* CoAl (Pm-3m), under a constant hydrostatic pressure of 4 GPa, in tension along [100], other stresses relaxed, stress and strain counted from the hydrostatic state: r2SCAN (remark: run without spin, though a magnetic state lies lower at the highest stress) lateral strain ε_lat normal to the plane containing the load axis and [010] at 1% longitudinal tensile strain -0.3 %, lateral strain ε_lat normal to the plane containing the load axis and [010] at 2.5% longitudinal tensile strain -0.7 %, lateral strain ε_lat normal to the plane containing the load axis and [010] at 5% longitudinal tensile strain -1.4 %, lateral strain ε_lat normal to the plane containing the load axis and [010] at 7.5% longitudinal tensile strain -2.2 %, lateral strain ε_lat normal to the plane containing the load axis and [010] at 10% longitudinal tensile strain -2.9 %, lateral strain ε_lat normal to the plane containing the load axis and [010] at 12.5% longitudinal tensile strain -3.6 %
* CH3CCH adsorbed on Al-terminated Ni2Al3(10-11): detailed balance with unit sticking on RPBE//rev-vdW-DF2 (remark: the same calculation in rev-vdW-DF2 missed its lab check on binding energies) log10(kd/s⁻¹) for desorption at 200 °C -1.8, log10(kd/s⁻¹) for desorption at 300 °C 1.6, log10(kd/s⁻¹) for desorption at 400 °C 3.9
* HZO (Pc, No. 7), oxygen–zirconium divacancy, O site, 2 Hf + 1 Zr neighbours at a mean 2.11 Å, net moment 1 μB at charge +1 and 0 μB at charge 0, metastable form at charge 0: HISS (remark: the host also self-traps holes; such values missed their lab check) Eem for hole capture at q = 0 (vertical, if radiative) 0.41 eV, Franck-Condon photoionization energy for hole release from charge +1 3.80 eV
* alpha-quartz SiO2 (P3221), F on O's site next to Mg on Si's site, net spin 1 μB at charge 0 and 0 μB at charge -1: HSE06 (remark: such values missed their lab check) E_rel (q = 0, from the q = -1 geometry) 0.96 eV, Huang-Rhys parameter for charge state 0, from the relaxed geometry of charge state -1 32, effective phonon energy ħΩ in charge state 0, along the 0/-1 configuration coordinate 21 meV, E_rel (q = -1, from the q = 0 geometry) 1.57 eV, Huang-Rhys parameter for charge state -1, from the relaxed geometry of charge state 0 56, effective phonon energy ħΩ in charge state -1, along the 0/-1 configuration coordinate 23 meV
* IrF6 on CH3/Ir(211) at a precoverage of 6.4 CH3/nm², 1.09 nm² of surface per periodic cell: optB88-vdW//rev-vdW-DF2 (remark: the same calculation in rev-vdW-DF2 missed its lab check on clean surfaces) adsorption energy E_ads (negative = bound) -2.72 eV
* amorphous Ga-Zn oxide (Ga:Zn = 2:1), O atom (neighbours Ga at 1.90 Å (which has 3 O), Ga at 1.93 Å (5 O), Zn at 2.12 Å (4 O), Ga at 2.14 Å (5 O); 3.04 Å from the defect) at an O vacancy holding one H (charge 0; as H on metal; the missing O was bonded to 2 Ga and 2 Zn; nearest metals Ga at 1.8 Å, Ga at 2.0 Å, Zn at 2.1 Å, Zn at 2.7 Å and Zn at 2.8 Å): LAK on r2SCAN geometries (remark: a learned potential made the glass; this form is never the stable one in HSE06) integrated s spin density within the atom's PAW sphere 0.009 electrons, atomic p spin population (PAW sphere) 0.066 electrons
* In-Ga-O in the amorphous phase (In:Ga at. ratio 1:5), Ga atom (bonded to 5 O; 2.82 Å from the defect) at interstitial H (charge -1; as a hydroxyl; nearest metals Ga at 2.2 Å, In at 2.6 Å, Ga at 2.8 Å, Ga at 2.8 Å and Ga at 3.1 Å): r2SCAN (remark: not checked against measurements; a learned potential made the glass; metals trap two of the electrons, and in HSE06 such forms are almost never as stable as charge +1; includes a lasting rearrangement of the glass; without the cell's charged background, about 0.2 eV higher per unit of positive charge; with the core hole its sign may differ) initial-state Ga 1s core-level binding energy shift relative to the Ga average in the defect-free film 0.45 eV, initial-state Ga 1s core-level shift (CLS) from the same atom's binding energy in the pristine structure 0.14 eV
* Sn adatom on bare MgO(100): transition-state theory on HSE06//r2SCAN+rVV10 with r2SCAN+rVV10's prefactor (remark: the same calculation in r2SCAN+rVV10 missed its lab check on barriers; assumes that the spin changes freely along the path) Γ_hop per path in the easiest direction at 25 °C 0.59 s⁻¹, Γ_hop per path in the easiest direction at 100 °C 170 s⁻¹, Γ_hop per path in the easiest direction at 250 °C 110000 s⁻¹, Γ_hop per path in the easiest direction at 400 °C 4e+06 s⁻¹
* OH-terminated α-Al2O3(0001) with terminal and bridging OH densities of 5.1 and 5.1 nm⁻², respectively, O atom (bonded to H and C; accepting an H bond from O, donating an H bond to O) of intact adsorbed acetic acid, areal coverage of 0.73 per square nanometer: PBEsol ΔSCF on r2SCAN+rVV10 geometries (remark: a bond of the surface opens) EB(O 1s) (adsorbate-free surface E_vac = 0, calibrated to one experimental line) 539.85 eV, O 1s binding energy shift relative to the substrate peak 3.34 eV
* amorphous In2O3 (a-In2O3), O atom (bonded to 4 In; 3.75 Å from the defect) at interstitial H (charge -1; as H on metal; nearest metals In at 1.9 Å, In at 2.0 Å, In at 2.9 Å, In at 3.3 Å and In at 3.4 Å): r2SCAN (remark: such values missed their lab check; a learned potential made the glass; the structure isn't a minimum in HSE06; usually not the lowest form at this charge) NQCC C_Q for ¹⁷O 1.95 MHz, quadrupolar asymmetry parameter ηQ 0.71
* gas-phase ion-pair formation e⁻ + MnCp(CO)(N2) → MnCp(CO)⁻ + N2⁺ + e⁻: B2GP-PLYP-D3(BJ)//ωB97X-D3(BJ) (remark: not checked against measurements; a ground state's spin is unsure; spin-contaminated) reaction threshold energy from thermochemistry at 0 K 15.52 eV
* the reaction SiH3N(CH3)2* → SiH2N(CH3)2* + H* on Ru/Si-terminated CsCl-type RuSi(110) precovered with 4.1 N(CH3)2 per nm², 0.97 nm² cell: rev-vdW-DF2 (remark: this method missed its lab check on clean surfaces' barriers; the surface itself rearranges; the layer rearranges into a higher form than its reference, and a lower one may exist; an earlier saddle may be higher) transition-state energy relative to the gas-phase reactant -0.81 eV, change in apparent activation energy relative to the clean surface, both measured from the gas phase 1.17 eV
* bare NiAl(110), ordered monolayer of the alcohol C18H38O (R-OH → RO* + ½ H2, R = octadecyl), 3.46 molecules per nm², 2 per cell: BEEF-vdW on rev-vdW-DF2 geometries (remark: this kind of calculation missed its lab check; such changes were mostly too negative) Φ_coated − Φ_uncoated -1.71 eV
* reaction Ru(dmbd)(CO)3* + O* → Ru(dmbd)(CO)2* + CO2* on Ru(10-15), dmbd: 2,3-dimethylbutadiene: rev-vdW-DF2 (remark: this method puts whole depositions too far uphill; a bond is so stretched that an adsorbate may be little more than its pieces) ΔEr (each adsorbed species calculated separately) -0.12 eV
* zero-bias MIM junction of FE Hf0.5Zr0.5O2(001) (Pca2_1) with W(110) on both sides, bcc tungsten constrained to the film's in-plane cell, ordered alloy 8 cationic layers thick held at -2% biaxial strain, one domain, sharp interfaces, polarization defined against the cubic fluorite parent: TASK on r2SCAN+rVV10 geometries (remark: the same calculation in r2SCAN+rVV10 missed its lab check; includes any change in the interface's bonding) ΔφBn on switching P from pointing toward the electrode to pointing away from it -0.43 eV
* In-Ga-O in the amorphous phase (In:Ga at. ratio 1:2), O atom (bonded to 3 Ga at 1.85 to 1.95 Å), no defects, quench #3: r2SCAN (remark: such values missed their lab check; a learned potential made the glass) NQCC C_Q for ¹⁷O 6.00 MHz, quadrupolar asymmetry parameter ηQ 0.22
* wz-GaN:Sr,Sn with 8.33% Sr and 8.33% Sn as percentages of all cation sites, zero pressure, one Ga40Sr4Sn4N48 SQS: r2SCAN (remark: not checked against measurements) kt2 (electromechanical coupling) 1.5 %
* 4H-silicon carbide (P63mc, No. 186), gold atom occupying a silicon lattice site, 4H polytype, charge -2, spin 1/2, on the hexagonal site of Si, about Cs symmetry, nucleus: Si with 4 C at 1.82 to 1.90 Å, 3.1 Å from the atom with the most spin, mean of 4 alike: HSE06 Voronoi atomic spin population ρ 0.002 electrons, PAW-sphere s spin population of the atom -0.001 electrons, PAW-sphere p spin population of the atom -0.003 electrons, d-orbital spin population in the atom's PAW sphere 0.004 electrons
* β-Si3N4(10-10) with 4.5 NH2 and 4.5 NH per nm², band of the antisymmetric N-H stretch of NH2 bonded to Si (one mode per cell) at the reacting site after the step N-H* + Hf(NMe2)4 → N-Hf(NMe2)3* + HNMe2, 1.3 nm² cell: rev-vdW-DF2 (remark: the product may have lower forms) mean bond distance of the stretching bonds 1.019 Å
* cubic SrTiO3 (Pm-3m) with Nb at 12.5% of the Ti positions and a dopant density of 2.1 × 10²¹ /cm³, neutral dopants arranged periodically, fixed undoped r2SCAN cell, without spin-orbit interaction: HSE06 on r2SCAN geometries (remark: not checked against measurements; forms that distort the whole host were lower) number of delocalised electrons contributed per dopant 1
* a-Al2O3 on a-In3GaZn2O8, O atom (bonded to 3 Al at 1.82 to 1.87 Å; 2.0 Å from the defect's centre; 1.3 Å into the amorphous Al2O3 from the interface) at an O vacancy (charge +2; 0.6 Å into the amorphous In3GaZn2O8 from the interface) in a stack: HSE06 (remark: one small model of the interface; includes a wider rearrangement of the stack; atoms move off their sites) ground-state IAO charge of O -0.90 e
* Ga at the coincidence-site-lattice interface Cu(111)/bcc Ta(110), one impurity atom per 0.78 nm², near-coincidence match of 14:10 surface cells, in-plane rotation 10.2°, misfit accommodated by straining the tantalum 3.1% and -2.7%: RPBE (remark: the same calculation in r2SCAN missed its lab check; an idealized interface, with no sites tried inside the Ta; the conductor would break within itself first) Rice-Wang change in work of separation per solute atom, solute on the Cu fracture surface (negative if embrittling) -0.19 eV
* pristine W(110), band of the skeletal bend at C bonded to two C, N and two W (mixed with the symmetric W-C stretch of C bonded to two C, N and two W; the 3rd highest in wavenumber of 3 such; one mode per cell) at the reacting site after the step aniline → NHPh* + H* (aniline dissociates at a bond to H), cell covering 1.1 square nanometres: r2SCAN+rVV10 (remark: not checked against measurements; the product may have lower forms) integrated IR absorption intensity per cell, polarised along the surface normal 0.2 km/mol
* ScAl (Pm-3m), Ga migration by the vacancy mechanism, on Al's site, paired with a vacancy of Al: optB86b-vdW on r2SCAN geometries (remark: not checked against measurements; the whole cell distorts, so it may depend on the cell's size; an upper bound; activation energies built on it missed their lab check) migration barrier in all three dimensions 2.49 eV, highest transition-state energy among the impurity hops, referenced to the ground-state impurity–vacancy complex 2.19 eV
* Si40O70 model of amorphous SiOₓ with x = 1.75, one NH3 molecule, site of lowest insertion energy in one supercell, nearest atom of the unperturbed glass 2.49 Å from its center, tightest contact H–O 2.21 Å, thermal motion neglected: r2SCAN+rVV10 (remark: the glass is a bond-switching model) q_Bader(molecule) 0.04 e, max. bond length (molecule) 1.023 Å, max. atomic displ. (host atoms) 0.17 Å, distortion energy of the glass matrix 0.30 eV
* IGZO (P2/m, No. 10), pair made of a nitrogen atom occupying an oxygen lattice site and an indium vacancy, Ga and Zn ordered in rows, charge +1, spin 1/2, on the In site with 6 O at a mean 2.19 Å and the O site with 1 Ga and 3 In at a mean 2.15 Å, about C1 symmetry, nucleus: Zn with 4 O at 1.93 to 2.16 Å, 3.84 Å from the atom with the most spin: r2SCAN on HSE06 geometries (remark: the isotropic part lacks core polarization) a_iso(⁶⁷Zn) 2.71 MHz, axial component (A∥ − A_iso)/2 of the ⁶⁷Zn hyperfine tensor 0.28 MHz
* CO2 adsorbed on the Al/Cu-terminated (001) surface of η2-CuAl, indexed with b < c < a: optB88-vdW//rev-vdW-DF2 (remark: the same calculation in rev-vdW-DF2 missed its lab check) adsorption energy E_ads (negative = bound) -1.72 eV, ΔEf (vs. H2O(g), CH4(g), H2(g)) 0.16 eV
* ZrSiO4 (I41/amd), vacancy of O next to interstitial H, charge 0, spin 1/2, about Cs symmetry, nucleus: Zr with 7 O at 2.09 to 2.30 Å and 1 H at 2.36 Å, 3.76 Å from the atom with the most spin: PBEsol on HSE06 geometries (remark: this charge is never the stable one) Voronoi atomic spin population ρ 0.174 electrons
* Si(100)-(2×1):H (one H per dimer atom), reaction Si-H* + AlMeCl2 → Si-AlCl2* + CH4 (ligand exchange on a hydrogen-ended surface), calculated in a cell of 1.18 square nanometers: HSE06-D3(BJ)//r2SCAN+rVV10 with a CCSD(T) cluster correction (remark: not checked against measurements) forward barrier from the adsorbed state 1.61 eV, transition-state energy relative to the separated reactants 0.90 eV, reverse energy barrier from the product state before desorption 1.74 eV, overall barrier Eb (biggest climb from any state to a downstream state, up to and including desorption) 1.61 eV
* the reaction Al(CH3)3* → Al(CH3)2* + CH3* on Al/Sc-terminated Al3Sc(111) precovered with 4.3 N(CH3)2 per nm², 1.16 nm² cell: r2SCAN+rVV10//rev-vdW-DF2 (remark: the same calculation in rev-vdW-DF2 missed its lab check on clean surfaces' barriers; the saddle has no imaginary mode on a rigid slab; the layer rearranges into a higher form than its reference, and a lower one may exist; the barrier may be too low, as DFT didn't follow the whole path) reverse activation energy relative to the separately adsorbed products 1.33 eV, transition-state energy relative to the gas-phase reactant 0.28 eV
* tetragonal SrTiO3 (I4/mcm), Pt on Ti's site, charge -1, spin 1/2, about C1 symmetry, nucleus: Ti with 6 O at 1.79 to 2.03 Å, 3.93 Å from the atom with the most spin: PBEsol on HSE06 geometries (remark: some of the distortion may be the host's own) Voronoi atomic spin population ρ 0.060 electrons
* the reaction 1/2 [CoCl2]2(g) + 2/3 SiH3CH3(g) → Co(s) + 2/3 SiCl3CH3(g) + H2(g): r2SCAN+rVV10//rev-vdW-DF2 (remark: this method missed its lab check, putting depositions too far uphill) reaction energy from total electronic energies -2.03 eV, reaction free energy at 200 °C with each gas at 1 bar -2.08 eV, reaction free energy at 300 °C with each gas at 1 bar -2.09 eV, reaction free energy at 400 °C with each gas at 1 bar -2.09 eV